Calculated properties

r2SCAN+rVV10 run on HfCp2Cl2 adsorbed on hydroxylated monoclinic ZrO2(-111), with 4.5 bridging OH per nm², coverage 0.75 per nm², intact (remark: partly dissociated, with a bond stretched by over 18%; at best metastable, as a reacted form is lower in r2SCAN+rVV10; a bond of the surface opens) finished: smallest H-acceptor separation among surface-donated O-H···Cl hydrogen bonds = 2.59 angstrom, largest change in Hf–C bond distance upon adsorption = 1.823 angstrom, largest change in Hf–Cl bond distance upon adsorption = 0.227 angstrom, largest change in C-C bond length on adsorption = 0.053 angstrom
harmonic transition-state theory on RPBE//rev-vdW-DF2 run on the reaction Ir(CH2CHCH2)3* + O* → Ir(CH2CHCH2)2(CH2CCH2)* + OH* on Ir(111) precovered with 5.0 O per nm², 1.61 nm² cell (remark: may be too fast, as any rise to the separated fragments isn't counted) finished: log10 of the site-normalized forward rate constant in s⁻¹ at unit coverages, 200 °C = 2.2, log10 of the site-normalized forward rate constant in s⁻¹ at unit coverages, 300 °C = 4.1, log10 of the site-normalized forward rate constant in s⁻¹ at unit coverages, 400 °C = 5.5
HSE06 ΔSCF on r2SCAN+rVV10 geometries run on HfO2(-111) (monoclinic, hydroxylated, 2.3 terminal OH nm⁻² + 2.3 bridging OH nm⁻²), C atom (in C3NiO3; bonded to O and Ni, and to Hf of the surface) of the adsorbed product of the step Ni(CO)4 → Ni(CO)3* + CO, coverage 0.76 per nm² (remark: not checked against measurements; the product may have lower forms; less sure, as electrons probably drifted into a level that the hole pulls down) finished: C 1s CLS vs. gaseous Ni(CO)4 (C site bonded to O and Ni) = -1.66 eV
HSE06 ΔSCF run on layer of (001)-oriented m-HfO2 with an amorphous SiO2 underlayer, Si atom (bonded to 3 O at 1.62 to 1.71 Å and 1 Si at 2.36 Å; 1.4 Å from the defect's centre; 1.5 Å into the amorphous SiO2 from the interface) at an O vacancy (charge 0; 2.0 Å into the amorphous SiO2 from the interface) in a stack (remark: atoms' shifts narrowly missed their lab check; one small model of the interface; the frozen core made Si's shifts 12% too large in test molecules) finished: Si 2p chemical shift from the average binding energy in the bulk-like region of the amorphous SiO2 in the absence of the defect = -1.58 eV